DFT results

## CoPtNi4Al8 (P2/m)
DFT-LDA results
near-Fermi-level density of states (DOS, window half-width ≈ 0.4 eV): 0.295 states/eV per atom

## Fe3Se3S (R-3m)
SCAN results
near-Fermi-level density of states (DOS, window half-width ≈ 0.4 eV): 0.867 states/eV per atom
spin polarization ratio near the Fermi energy: -15.74 %
largest atomic spin magnetic moment: 3.016 μB

## Rh3IrMo8Nb4 (Cm)
optB88-vdW results
near-Fermi-level density of states (DOS, window half-width ≈ 0.4 eV): 1.112 states/eV per atom

## Al4In2N5As (P3m1), keeping the Ga2Al4N5As lattice
optPBE-vdW results
near-Fermi-level density of states (DOS, window half-width ≈ 0.4 eV): 0.105 states/eV per atom

## BiPb2Pd8 (C2/m)
rev-vdW-DF2 results
near-Fermi-level density of states (DOS, window half-width ≈ 0.4 eV): 0.530 states/eV per atom

## silver aluminium telluride (Amm2)
DFT-LDA results
near-Fermi-level density of states (DOS, window half-width ≈ 0.4 eV): 0.188 states/eV per atom

## Bi2ScBa3O9 (P-3m1)
GGA-PBEsol results
near-Fermi-level density of states (DOS, window half-width ≈ 0.4 eV): 0.105 states/eV per atom

## Fe2WNb3 (P4/mmm), nonmagnetic calculation
SCAN results
near-Fermi-level density of states (DOS, window half-width ≈ 0.4 eV): 0.982 states/eV per atom

## Ni9Pt2Ge (P4/mmm)
r²SCAN results
near-Fermi-level density of states (DOS, window half-width ≈ 0.4 eV): 0.984 states/eV per atom
spin polarization ratio near the Fermi energy: -59.19 %
largest atomic spin magnetic moment: 0.887 μB

## Co2C (Pbcn), on the lattice of Co2N
GGA-PBEsol results
near-Fermi-level density of states (DOS, window half-width ≈ 0.4 eV): 1.117 states/eV per atom
GH: 98.92 GPa
modulus of elasticity (Hill average): 267.6 GPa
ν (Hill average): 0.353
longitudinal wave velocity of the polycrystalline aggregate: 7.279 km s⁻¹
transverse elastic wave velocity in the polycrystal: 3.471 km s⁻¹

## Y2SrS3 (P-3m1), ordered, space group P3m1, 33% unlike pairs
optB88-vdW results
remark: doubtful: a label or description may not fit the structure that was computed
near-Fermi-level density of states (DOS, window half-width ≈ 0.4 eV): 0.364 states/eV per atom

## NiPdFe3Mn3 (Cmcm), at 3 GPa
GGA-PBEsol results
near-Fermi-level density of states (DOS, window half-width ≈ 0.4 eV): 1.148 states/eV per atom
spin polarization ratio near the Fermi energy: 15.14 %
largest atomic spin magnetic moment: 2.881 μB

## VFeCu4 (Cmmm)
GGA-PBEsol results
remark: doubtful
near-Fermi-level density of states (DOS, window half-width ≈ 0.4 eV): 0.666 states/eV per atom
GH: 72.89 GPa
modulus of elasticity (Hill average): 190.9 GPa
highest Γ-point phonon frequency of the simulation cell: 286.5 1/cm
largest atomic spin magnetic moment: 1.357 μB
ν (Hill average): 0.310

## C10H12Cl2AgN4O2 (P-1), at 3 GPa
HSE06+D3(BJ) results
remark: doubtful: the average over energy may be far from the value at the Fermi level itself, and can even change the other way
near-Fermi-level density of states (DOS, window half-width ≈ 0.4 eV): 0.075 states/eV per atom

## ordered Cu2Zn0.5Cd0.5O4 (F-43m)
DFT-LDA results
near-Fermi-level density of states (DOS, window half-width ≈ 0.4 eV): 0.962 states/eV per atom
largest atomic spin magnetic moment: 0.000 μB

## ZrPdCoSi2 (F222), ordered variant in I-4m2
r²SCAN results
near-Fermi-level density of states (DOS, window half-width ≈ 0.4 eV): 0.596 states/eV per atom

## CoNiSi (Pnma), at 15 GPa
mTASK results
near-Fermi-level density of states (DOS, window half-width ≈ 0.4 eV): 0.672 states/eV per atom

## ZnSc6S2 (P-62m), ordered, space group P-62m, 0% unlike pairs
OFR2 results
near-Fermi-level density of states (DOS, window half-width ≈ 0.4 eV): 1.119 states/eV per atom

## CoV11 (Immm), +2.4% axial strain in the [001] direction
HSE results
near-Fermi-level density of states (DOS, window half-width ≈ 0.4 eV): 0.913 states/eV per atom
energy relative to the unstrained structure: 3.107 meV/atom
σ_uniaxial (tensile > 0): 3.248 GPa

## Mn2ThSi2 (I4/mmm), 120° spiral spin structure
DFT-LDA results
near-Fermi-level density of states (DOS, window half-width ≈ 0.4 eV): 0.791 states/eV per atom
largest atomic spin magnetic moment: 1.544 μB
expt.: Mn2ThSi2 (tetragonal, I4/mmm): ordered moment = 1.75 μB (for Mn)

## Ag4Y3LaO4 (I4mm), under biaxial strain of +1% in the (100) plane
r²SCAN results
near-Fermi-level density of states (DOS, window half-width ≈ 0.4 eV): 0.210 states/eV per atom
energy relative to the unstrained structure: 1.700 meV/atom
avg. in-plane stress (+ = tension): 1.541 GPa

## WNb4Se10 (R3m)
r²SCAN results
near-Fermi-level density of states (DOS, window half-width ≈ 0.4 eV): 0.580 states/eV per atom

## Ni4Ru5Nb3 (Pmmm), (100)-plane biaxial strain: -3%, cell clamped out of plane
MS-B86bl results
near-Fermi-level density of states (DOS, window half-width ≈ 0.4 eV): 0.707 states/eV per atom

## Pt3SnS4Se4 (P3m1), at 0.5 GPa
GGA-PBEsol results
near-Fermi-level density of states (DOS, window half-width ≈ 0.4 eV): 0.147 states/eV per atom